| Formula | Case | Theory | Remark | Maximum restoring force on GaF₂ [eV/Å] | Outward normal displacement Δz of GaF₂ at the force maximum [angstrom] | GaF₂ exit angle relative to the normal as it clears the surface [degrees] | E_trans,∥(GaF₂) on clearing the surface [eV] | ro-vibrational KE of GaF₂ upon detachment from the surface [eV] | Instantaneous kinetic energy of the substrate atoms as the GaF₂ breaks clear [eV] |
|---|---|---|---|---|---|---|---|---|---|
| reconstructed OH-terminated amorphous InGaZnO₄ surface with 6.9 HF/nm² added | recoil ejection of GaF2 from the surface, kick along the outward normal to the group GaF2 as a whole, which has 2 Ga-O bonds to the surface and whose Ga lies 1.08 Å below the highest atom, 1.16 nm² cell at 0 K, one trajectory after a recoil of 11.92 eV | r²SCAN molecular dynamics | a learned potential made the glass | 5.28 | 1.02 | 16 | 0.07 | 0.05 | 1.71 |